First-principles data

Zr on Al's site in wurtzite AlN (P63mc) (charge -1, spin 1, about C3v symmetry, nucleus: Al with 4 N at 1.86 to 1.93 Å, 2.84 Å from the atom with the most spin, mean of 3 alike) was studied in HSE06 hybrid DFT (remark: the isotropic part lacks core polarization), where its smallest-magnitude principal component of A(²⁷Al) equals 0.12 MHz, its principal ²⁷Al hyperfine coupling of second-largest magnitude equals 1.45 MHz and its largest-magnitude principal component of A(²⁷Al) equals 3.06 MHz.
Ca on Al's site next to N on O's site in alpha-Al2O3 (R-3c) (charge +1, spin 1/2, about C1 symmetry, nucleus: Al with 6 O at 1.83 to 2.01 Å, 2.63 Å from the atom with the most spin) was studied in HSE06 hybrid DFT (remark: this charge is never the stable one; the isotropic part lacks core polarization), where its smallest-magnitude principal component of A(²⁷Al) equals 14.3 MHz, its principal ²⁷Al hyperfine coupling of second-largest magnitude equals 14.6 MHz and its largest-magnitude principal component of A(²⁷Al) equals 19.6 MHz.